| Crystal | System | Theory | Remark | Energy of the parent bulk crystal relative to the bulk monoclinic (P21/c) phase [meV per cation] |
|---|---|---|---|---|
| free-standing (101) slab of nonpolar orthorhombic (Pbcn) Hf0.5Zr0.5O2 with 8 cation layers | bare slab with cations ordered in alternating Hf and Zr planes, Miller indices for a 4.9 × 5.7 × 5.2 Å cell | PBEsol on r2SCAN+rVV10 geometries | not checked against measurements | 146.2 |
| free-standing (011) slab of polar orthorhombic (Pca21) ZrO2 with 8 cation layers | c-axis polarization, 1 HF added to each side of the slab, in-plane cell area 38 Å² | one-shot HSE06 on r2SCAN+rVV10 orbitals and geometries | not checked against measurements | 62.4 |
| a free-standing (101) film of 8 cation layers cut from polar orthorhombic (Pca21) HfO2 | polar axis c, with 2 × (F⁻ added on the positive face and O replaced by F on the negative face) per 36 Å² cell | one-shot HSE06 on r2SCAN+rVV10 orbitals and geometries | not checked against measurements | 71.9 |